DFT results

r2SCAN run on amorphous InGaZnO₄ generated with a cooling rate of 270 K/ps, Zn atom (bonded to 4 O; to 5 O without the defect; 3.28 Å from the defect) at an O vacancy holding two H (charge +2; as one H on metal and a hydroxyl; the missing O was bonded to 1 In, 1 Ga and 2 Zn; nearest metals Ga at 1.8 Å, Zn at 2.1 Å, In at 2.3 Å, Zn at 2.5 Å and Zn at 3.3 Å) (remark: such values missed their lab check; a learned potential made the glass) finished: quadrupole coupling C_Q of ⁶⁷Zn = 21.3 MHz, field-gradient asymmetry η = 0.41